Simulation summary

At the r²SCAN level, ZnCdInPN<sub>4</sub> [Pc] shows a mean distance from Zn to its 4 nearest neighbours of 2.039 Å and a mean distance from Cd to its 4 nearest neighbours of 2.237 Å. At the r²SCAN level, CdZn<sub>4</sub>S<sub>2</sub>Te<sub>3</sub> [Cm] shows a mean distance from Zn to its 4 nearest neighbours of 2.536 Å.